| Formula | Symmetry | Case | Method | Remark | Equilibrium activation energy of diffusion by Co vacancies, from its most stable site (Co-rich) [eV] | Equilibrium activation energy of diffusion by Co vacancies, from its most stable site (Si-rich) [eV] |
|---|---|---|---|---|---|---|
| CoSi2 | Fm-3m | dissolved Ru, rich limits set by the pure elements or spontaneous vacancies, ignoring other compounds | RPBE on r2SCAN geometries | the same calculation in r2SCAN missed its lab check; this route is in doubt | 5.15 | 2.76 |